DFT results

Task: estimate the r2SCAN on HSE06 geometries result for N on O's site next to a vacancy of In in InGaZnO4 (P2/m) (Ga and Zn ordered in rows, charge 0, spin 1, on the In site with 6 O at a mean 2.19 Å and the O site with 1 Ga and 3 In at a mean 2.15 Å, about C1 symmetry).
Answer: N↑ − N↓ summed over all Ga atoms 0.00 electrons, N↑ − N↓ summed over all In atoms 0.08 electrons, N↑ − N↓ summed over all N atoms 0.85 electrons, N↑ − N↓ summed over all O atoms 1.01 electrons and N↑ − N↓ summed over all Zn atoms 0.06 electrons

Task: estimate the PBEsol on HSE06 geometries result for interstitial H next to interstitial N in wurtzite GaN (P63mc) (charge +1, spin 1/2, about C1 symmetry).
Answer: N↑ − N↓ summed over all Ga atoms 0.07 electrons, N↑ − N↓ summed over all H atoms 0.01 electrons and N↑ − N↓ summed over all N atoms 0.92 electrons